With rev-vdW-DF2, we obtain for the reaction MoOF4(g) + 2 Al(CH3)3(g) → Mo(s) + 2 Al(CH3)F2(g) + CO(g) + 3 CH4(g) (remark: this method missed its lab check, putting depositions too far uphill) an electronic energy of reaction of -4.12 eV, a reaction free energy at 200 °C with each gas at 1 bar of -5.79 eV, a reaction free energy at 300 °C with each gas at 1 bar of -6.13 eV and a reaction free energy at 400 °C with each gas at 1 bar of -6.46 eV.